| compound | case | theory | remark | pKa at 25 °C |
|---|---|---|---|---|
| loss of H⁺ from [Ru(C2H3O2)(H2O)5]²⁺ to form [Ru(C2H3O2)(OH)(H2O)4]⁺ in aqueous solution | ligand, in any protonation state: acetate | PBE0-D3(BJ)/SMD//B3LYP-D4 with no outer waters and a literature proton hydration energy | the same calculation in ωB97M-V/SMD missed its lab check; the method's mean absolute error on like measurements is 4.1 log units; a structure keeps a stray imaginary mode | -1.7 |
| loss of H⁺ from the neutral complex [Pd(OH)4(H2O)2] to give [Pd(OH)5(H2O)]⁻ in water | - | DLPNO-CCSD(T)/CBS//B3LYP-D4 plus ωB97M-V/SMD solvation with no outer waters and a literature proton hydration energy | the same calculation in ωB97M-V/SMD missed its lab check; the method's mean absolute error on like measurements is 4.4 log units | 7.6 |